DFT results

Ag4PdSn (C2, no. 5) by r2SCAN → mean bond length at the Pd site for 12-fold coordination 2.919 Å, mean bond length at the Ag site for 12-fold coordination 2.926 Å
IrNiPd4 (Amm2, no. 38) by r2SCAN → mean bond length at the Pd site for 12-fold coordination 2.732 Å
Pd2Ni3 (Pm, no. 6) by r2SCAN → mean bond length at the Pd site for 12-fold coordination 2.656 Å
Co2Pd2Ni5 (C2/m, no. 12) by r2SCAN → mean bond length at the Pd site for 12-fold coordination 2.574 Å